When the (111̄) surface plane of Cu₂Ga₂TeSe₃ (C2) is calculated with HSE06, as a correction to r²SCAN+rVV10, the ionization energy (HSE06) is 5.48 eV and the EA (HSE06) is 4.14 eV.
We ran HSE06, as a correction to r²SCAN+rVV10 on the (0001) surface plane of CsTbS₂ (P6₃/mmc) (remark: 4f levels left out) and found that its ionization energy (HSE06) is 2.38 eV and its EA (HSE06) is -0.68 eV.
Experimentally, SnO2 (P42/mnm) has an ionisation energy of 7.9 eV and an electron affinity of 4.9 eV. When the (110) surface plane of rutile SnO₂ is calculated with HSE06, as a correction to r²SCAN+rVV10, the ionization energy (HSE06) is 9.15 eV and the EA (HSE06, most stable surface) is 6.59 eV.
We ran HSE06, with the vacuum from r²SCAN+rVV10 on the (112̄0) surface plane of HoCuSeS (P3m1) (remark: 4f levels left out) and found that its ionization energy (HSE06) is 5.07 eV and its EA (HSE06) is 2.92 eV.